{"formula": "InRh2LaSb", "sg": "I4mm, No. 107", "xc": "MACE-MPA-0 (machine-learned potential)", "second-order elastic constant C44 [GPa]": 22.50, "Poisson's ratio (Hill)": 0.370, "longitudinal sound speed in the polycrystalline material [km/s]": 3.512, "v_t (polycrystal) [km/s]": 1.596, "Θ_D (elastic) [K]": 189.4}
{"formula": "Ga2InSb3", "sg": "P6_3mc, No. 186", "xc": "PET-OMat-S+D3(BJ) (machine-learned potential)", "second-order elastic constant C44 [GPa]": 19.87, "Poisson's ratio (Hill)": 0.280, "calculated Vickers hardness (empirical relation) [GPa]": 3.535, "longitudinal sound speed in the polycrystalline material [km/s]": 3.715, "v_t (polycrystal) [km/s]": 2.054, "Θ_D (elastic) [K]": 217.1}
{"formula": "ZnCdTe2", "sg": "P-4m2, No. 115", "xc": "Stillinger-Weber (force field)", "second-order elastic constant C44 [GPa]": 21.34, "Poisson's ratio (Hill)": 0.316, "longitudinal sound speed in the polycrystalline material [km/s]": 3.579, "v_t (polycrystal) [km/s]": 1.855, "Θ_D (elastic) [K]": 196.6}
{"formula": "HgCdTe2", "sg": "P3m1, No. 156", "xc": "PET-OMat-S (machine-learned potential)", "second-order elastic constant C44 [GPa]": 11.13, "Poisson's ratio (Hill)": 0.317, "longitudinal sound speed in the polycrystalline material [km/s]": 2.757, "v_t (polycrystal) [km/s]": 1.427, "Θ_D (elastic) [K]": 143.1}
{"formula": "AlGaIn2N4", "sg": "P3m1, No. 156", "xc": "SevenNet-l3i5 (machine-learned potential)", "second-order elastic constant C44 [GPa]": 57.04}
{"formula": "Ga2TeSe", "sg": "R3m", "xc": "PET-OMat-S+D3(BJ) (machine-learned potential)", "second-order elastic constant C44 [GPa]": 9.31, "Poisson's ratio (Hill)": 0.258}
{"formula": "Sc4In3N7", "sg": "R3m", "xc": "PET-OMAD-S (machine-learned potential)", "second-order elastic constant C44 [GPa]": 97.90, "Poisson's ratio (Hill)": 0.246, "longitudinal sound speed in the polycrystalline material [km/s]": 7.379, "v_t (polycrystal) [km/s]": 4.283, "Θ_D (elastic) [K]": 622.6}
{"formula": "SbScSe2Te", "sg": "R3m, No. 160", "xc": "PET-OMAD-S+D3(BJ) (machine-learned potential)", "second-order elastic constant C44 [GPa]": 46.93, "Poisson's ratio (Hill)": 0.241}